- (100)-oriented orthorhombic RuB2 surface, slab thickness = 5.7 Å: PW91 N(E) within ~0.2 eV of E_F 0.358 states/eV per atom
- Ru2Cu3Al5 (space group C2/m), (110) surface, 4.0 Å film: BLYP N(E) within ~0.2 eV of E_F 0.561 states/eV per atom
- TaNb2N3 (space group P-6m2): PBEsol N(E) within ~0.2 eV of E_F 0.094 states/eV per atom
- (010)-oriented Si2CGe surface (space group Cm), slab thickness = 5.2 Å: LDA N(E) within ~0.2 eV of E_F 0.401 states/eV per atom
- TiSi (space group Cmmm), (010) surface, 8.2 Å film: LDA N(E) within ~0.2 eV of E_F 0.877 states/eV per atom
- (001)-oriented Ta surface (space group Im-3m), slab thickness = 21.3 Å: PBEsol N(E) within ~0.2 eV of E_F 1.117 states/eV per atom
- CuSnO2 (space group P4mm), two-dimensional crystal, 3-layer: rev-vdW-DF2 (remark: doubtful) N(E) within ~0.2 eV of E_F 0.315 states/eV per atom
- Ti2PdZn (space group P4/mmm): PBEsol N(E) within ~0.2 eV of E_F 1.045 states/eV per atom, Fermi-surface average of v_F 2.718 10⁵ m/s
- (11-20)-oriented Ni2PAs surface (space group P-6m2), slab thickness = 3.5 Å: PBEsol N(E) within ~0.2 eV of E_F 0.518 states/eV per atom
- (11-20)-oriented CoAg surface (space group P-6m2), slab thickness = 6.7 Å: PBE N(E) within ~0.2 eV of E_F 1.132 states/eV per atom, spin polarization near E_F -75.53 %, maximum local spin moment 1.820 Bohr magnetons
- δ-WN (space group P-6m2): PBEsol N(E) within ~0.2 eV of E_F 0.491 states/eV per atom, Fermi-surface average of v_F 7.372 10⁵ m/s
- (001)-oriented TiGeSi surface (space group P2/c), slab thickness = 12.1 Å: PBE N(E) within ~0.2 eV of E_F 0.593 states/eV per atom
- rocksalt TaC (space group Fm-3m): LDA N(E) within ~0.2 eV of E_F 0.312 states/eV per atom, Fermi-surface average of v_F 9.681 10⁵ m/s
- 1T-CoTe2, two-dimensional crystal, 1-layer-thick film: LDA N(E) within ~0.2 eV of E_F 0.652 states/eV per atom
- VO2, thin film exposing the (100) face, ≈9 Å thick, O → S substitution at the outermost O sites: LDA N(E) within ~0.2 eV of E_F 0.513 states/eV per atom, spin polarization near E_F 51.17 %, maximum local spin moment 0.965 Bohr magnetons
- (111)-oriented L12 LiAl3 surface, slab thickness = 9.3 Å: PBEsol (remark: doubtful) N(E) within ~0.2 eV of E_F 0.387 states/eV per atom
- Hf3S2Se2Te2 (space group C2/m): r²SCAN N(E) within ~0.2 eV of E_F 0.090 states/eV per atom
- ThPd2Si2, (100) film, about 10 Å thick, with Ni for the outermost Pd: r²SCAN N(E) within ~0.2 eV of E_F 0.654 states/eV per atom
- Mn2VSbTe5 (space group P3m1), two-dimensional crystal, 2-layer: PBE+D3(BJ) N(E) within ~0.2 eV of E_F 0.644 states/eV per atom, spin polarization near E_F 56.41 %, maximum local spin moment 4.076 Bohr magnetons
- (101)-oriented L10 NiFe surface, slab thickness = 6.1 Å: PBEsol N(E) within ~0.2 eV of E_F 0.916 states/eV per atom, spin polarization near E_F -63.44 %, maximum local spin moment 2.740 Bohr magnetons
- (101)-oriented collapsed tetragonal CaFe2As2 surface (space group I4/mmm), slab thickness = 11.0 Å: PBE (remark: doubtful) N(E) within ~0.2 eV of E_F 1.017 states/eV per atom
- WAlN2 (space group P3m1): PBE N(E) within ~0.2 eV of E_F 0.667 states/eV per atom, Fermi-surface average of v_F 2.434 10⁵ m/s
- ZrTiTe4 (space group P2/m): PBE+D3(BJ) (remark: doubtful: the k-mesh, or the interpolation on it, may be too coarse) N(E) within ~0.2 eV of E_F 0.348 states/eV per atom
- MoIr (space group P-6m2): SCAN N(E) within ~0.2 eV of E_F 0.706 states/eV per atom, Fermi-surface average of v_F 6.257 10⁵ m/s